First-principles data

## non-crystalline Te0.43As0.3S0.16Ge0.11
r2SCAN+rVV10 results
remark: a learned potential made the glass
mean Born effective charge of arsenic: 0.82 e
mean Born effective charge of germanium: 2.44 e
mean Born effective charge of sulfur: -1.84 e
mean Born effective charge of tellurium: -0.51 e

## non-crystalline Ti0.78Zr0.22Ox
r2SCAN+rVV10 results
remark: a learned potential made the glass; this method failed its lab check; its conductivities tend to be low
Allen–Feldman thermal conductivity κ_AF at 300 K: 1.16 W/m-K
thermal diffusivity D at T = 300 K: 0.439 mm²/s

## non-crystalline Hf0.46La0.39Ta0.15O1.88
r2SCAN+rVV10 results
remark: a learned potential made the glass; this method failed its lab check; its conductivities tend to be low
k_AF (T = 100 K): 0.398 W/m-K
k_AF (T = 150 K): 0.531 W/m-K
k_AF (T = 200 K): 0.627 W/m-K
k_AF (T = 250 K): 0.694 W/m-K
k_AF (T = 400 K): 0.801 W/m-K
k_AF (T = 500 K): 0.833 W/m-K

## amorphous In67Ga33 oxide
r2SCAN+rVV10 results
remark: a learned potential made the glass
mass density: 6.36 g/cm^3